Simulation summary

Task: estimate the PBEsol ΔSCF on r²SCAN+rVV10 geometries result for a C atom (in CO2; bonded to 2 O, and to O of the surface) of reacted CO2 (inserted into a surface Si-O bond) on surface of dried amorphous SiO₂, with exposed Si atoms under strain and 1.4 free OH per square nanometre (θ = 0.69 nm⁻²) (remark: not checked against measurements; one small patch, and a learned potential made the glass; the surface is metastable, as it has a lower form; other products may be lower; less sure, as electrons probably drifted into a level that the hole pulls down).
Answer: C 1s CLS relative to C coordinated to 2 O in an isolated CO₂ molecule -1.22 eV